DFT results

r²SCAN run on Zr3SiC [Cmcm, #63] finished: ε2 at 0.5 eV excluding the intraband (Drude) term = 37, ε2 at 0.75 eV excluding the intraband (Drude) term = 20, ε2 at 1 eV excluding the intraband (Drude) term = 19, ε2 at 1.25 eV excluding the intraband (Drude) term = 19, ε2 at 1.5 eV excluding the intraband (Drude) term = 17, ε2 at 2 eV excluding the intraband (Drude) term = 15